First-principles data

Within WC, In<sub>2</sub>Au (space group Fm-3m) (uniaxial strain ∥ [111]: +0.75%) is found to have a D(E) averaged from about 0.2 eV below to about 0.2 eV above E<sub>F</sub> of 0.346 states/eV per atom and an average band velocity magnitude at E<sub>F</sub> of 11.54 10⁵ m/s.

Within TM, WCo4Cu (space group F-43m) is found to have a D(E) averaged from about 0.2 eV below to about 0.2 eV above E<sub>F</sub> of 0.979 states/eV per atom.